Calculated properties

tin telluride Sn7Te (No. 225) by DFT (PBEsol) → formation energy 0.01 eV/atom